Simulation summary

At the TASK on r²SCAN geometries level, R3m-phase InGaZnO₄ doped on the Ga site at Ce/(Ce + Ga) = 25 at.% (3.1×10²¹ Ce atoms/cm³) (Ga and Zn ordered into separate layers, periodic impurities in the neutral charge state, lattice vectors from r2SCAN before doping, SOC off) (remark: not checked against measurements; dopant states pin the Fermi level, so the carrier count is an estimate) shows a mean energy of the second-lowest majority-spin Ce f level in the conduction band (above the valence band edge) of 4.26 eV, a bottom of the second-lowest majority-spin Ce f level in the conduction band (above the valence band edge) of 3.74 eV, a top of the second-lowest majority-spin Ce f level in the conduction band (above the valence band edge) of 5.07 eV, a filling of the second-lowest majority-spin Ce f level in the conduction band of 0.0 % and a share on Ce of the second-lowest majority-spin Ce f level in the conduction band of 93 %.